DFT results

According to DD-r2SCAN, a rhenium-for-silicon substitution (Re(Si)) in α-quartz SiO2 (P3_221) (net spin 1 μB at charge +2 and 2 μB at charge +1) (remark: such values missed their lab check) has an emission width at 0 K (electron capture at charge +2) of 0.66 eV and an emission width at 0 K (hole capture at charge +1) of 0.65 eV.
According to DFT-r2SCAN, a Zn atom (bonded to 3 O and 1 H; to 4 O without the defect; 1.80 Å from the defect) at interstitial H (charge -1; as H on metal; nearest metals Zn at 1.6 Å, Zn at 1.8 Å, Zn at 1.8 Å, Zn at 2.5 Å and Zn at 3.3 Å) in amorphous In-Zn mixed oxide with a molar In-to-Zn ratio of 1:3 (remark: such values missed their lab check; a learned potential made the glass; usually not the lowest form at this charge) has a quadrupole coupling C_Q of ⁶⁷Zn of 31.9 MHz and a field-gradient asymmetry η of 0.36.
At the HSE06 on r2SCAN geometries level, an In atom (bonded to 5 O; 2.56 Å from the defect) at an O vacancy holding one H (charge +1; as H on metal; the missing O was bonded to 2 In, 1 Ga and 1 Zn; nearest metals Ga at 1.7 Å, In at 2.1 Å, In at 2.6 Å, Zn at 2.6 Å and Ga at 3.7 Å) in amorphous In-Ga-Zn-O (In:Ga:Zn = 1:3:2) (remark: such values missed their lab check, which had only other elements; a learned potential made the glass) shows a quadrupole coupling C_Q of ¹¹⁵In of 454 MHz.
According to scalar-relativistic r2SCAN, an isolated pair of neutral As and Ir atoms (lowest electronic state found, relative to the separate atoms) (remark: not checked against measurements) has an interaction energy (0.35 Å apart) of 8719.5 eV, an interaction energy (0.4 Å apart) of 5963.9 eV, an interaction energy (0.45 Å apart) of 4207.7 eV, an interaction energy (0.5 Å apart) of 3013.3 eV, an interaction energy (0.6 Å apart) of 1573.6 eV and an interaction energy (0.7 Å apart) of 874.6 eV.
At the r2SCAN on r2SCAN+rVV10 geometries level, the reaction Sn-O + HF → Sn-F + H-O of one molecule with one Sn-O bond in a-SnO2 (lowest found in a search over such bonds) (remark: the same calculation in r2SCAN+rVV10 missed its lab check on reaction energies; a learned potential made the glass; the search is unsure in glasses with a metal; the attacked bond doesn't fully break) shows a reaction energy (from the free gas and the empty glass, negative if favourable) of -1.65 eV.
According to ωB97M-V//r2SCAN+rVV10, the etch reaction HfF4(s) + 2 Hacac(g) → HfF2(acac)2(g) + 2 HF(g) of crystalline HfF4 (C2/c) (remark: only r2SCAN+rVV10 has a lab check's verdict) has an overall reaction energy per atom removed of 2.01 eV.
At the rev-vdW-DF2//r2SCAN+rVV10 level, the reaction Si2H6(g) → SiH3* + SiH3* (dissociative adsorption) at neighbouring atoms of two dimers in one row (bare Ge and bare Ge) on otherwise H-covered Si(001) with a (2×1) reconstruction (2.36 nm² cell) (remark: not checked against measurements) shows an adsorption energy before reaction (negative if bound) of -0.46 eV and a reaction energy (from the separated reactants to the product) of -2.30 eV.
At the r2SCAN+rVV10 level, one Pd atom on suspended single-layer 1H-MoS2 with two adjacent S2 double vacancies, each an empty column (where it lands, in a periodic sheet of 77 atoms) shows a highest filled level relative to the vacuum (on the atom's side) of -5.83 eV and a lowest empty level relative to the vacuum (on the atom's side) of -5.06 eV.